Calculated properties

* TiTaO<sub>4</sub> (space group Cmmm): DFT (r2SCAN) electronic density of states near the Fermi level (within about 0.2 eV) 0.463 states/eV per atom, near-E<sub>F</sub> spin polarization 76.17 %, max. atomic spin moment m<sub>s</sub> 0.552 Bohr magnetons
* CuCdO<sub>2</sub> (space group P3m1), on the lattice of CuZnO2: DFT (PBEsol) electronic density of states near the Fermi level (within about 0.2 eV) 0.749 states/eV per atom, average band velocity magnitude at E<sub>F</sub> 1.774 10⁵ m/s
* FeCoPtNi (space group Pmmm), -1.6% biaxial strain in the (001) plane: SCAN electronic density of states near the Fermi level (within about 0.2 eV) 0.443 states/eV per atom, average band velocity magnitude at E<sub>F</sub> 4.886 10⁵ m/s, near-E<sub>F</sub> spin polarization -26.05 %, max. atomic spin moment m<sub>s</sub> 3.183 Bohr magnetons
* MoReSe<sub>4</sub> (space group P-6m2): DFT (PBE) electronic density of states near the Fermi level (within about 0.2 eV) 0.558 states/eV per atom
* TiPtSe<sub>4</sub> (space group C2/m): DFT (LDA) (remark: doubtful) electronic density of states near the Fermi level (within about 0.2 eV) 0.334 states/eV per atom
* PbCdSe<sub>2</sub> (space group P-6m2), on the lattice of PbZnSe2: r²SCAN+rVV10 electronic density of states near the Fermi level (within about 0.2 eV) 0.379 states/eV per atom
* AuPd<sub>3</sub>Sn<sub>4</sub> (space group C2/m): DFT (PBE) electronic density of states near the Fermi level (within about 0.2 eV) 0.499 states/eV per atom
* TaWS<sub>4</sub> (space group P-6m2), +0.5% biaxial strain in the (0001) plane: PBE+D3(BJ) electronic density of states near the Fermi level (within about 0.2 eV) 0.387 states/eV per atom
* HfNi<sub>2</sub>Si<sub>2</sub> (space group I4/mmm), +1% uniaxial strain along [001]: DFT (r2SCAN) electronic density of states near the Fermi level (within about 0.2 eV) 0.504 states/eV per atom
* Cu<sub>6</sub>InSn (space group P4/mmm): RPBE electronic density of states near the Fermi level (within about 0.2 eV) 0.309 states/eV per atom
* Ag3Cu3In2 (space group Pmm2), +2% uniaxial strain along [100]: DFT (PBEsol) electronic density of states near the Fermi level (within about 0.2 eV) 0.288 states/eV per atom, E(ε) − E(0) 0.658 meV/atom, applied uniaxial stress (σ > 0 for tension) 1.148 GPa
* Al2CS (space group R-3m), +0.5% uniaxial strain along [1-100]: DFT (PBE) electronic density of states near the Fermi level (within about 0.2 eV) 0.036 states/eV per atom, E(ε) − E(0) 0.292 meV/atom, applied uniaxial stress (σ > 0 for tension) 1.604 GPa
* famatinite Cu<sub>3</sub>SbS<sub>4</sub> (space group I-42m), +3% biaxial strain in the (100) plane, other dimensions held: DFT (LDA) electronic density of states near the Fermi level (within about 0.2 eV) 0.345 states/eV per atom, E(ε) − E(0) 18.17 meV/atom, average in-plane stress (σ<sub>xx</sub> + σ<sub>yy</sub>)/2 (tensile > 0) 4.811 GPa
* CoNbO<sub>4</sub> (space group Cmmm), at 15 GPa: DFT (PBEsol) electronic density of states near the Fermi level (within about 0.2 eV) 0.339 states/eV per atom
* CoPbH<sub>3</sub> (space group Cmcm), +2.4% biaxial strain in the (010) plane, other dimensions held: rVV10 electronic density of states near the Fermi level (within about 0.2 eV) 0.493 states/eV per atom, E(ε) − E(0) 5.985 meV/atom, average in-plane stress (σ<sub>xx</sub> + σ<sub>yy</sub>)/2 (tensile > 0) 3.186 GPa
* ordered Ta<sub>0.5</sub>Nb<sub>0.5</sub>N (space group Pmm2), +3% biaxial strain in the (001) plane, other dimensions held: DFT (PBEsol) (remark: doubtful) electronic density of states near the Fermi level (within about 0.2 eV) 0.050 states/eV per atom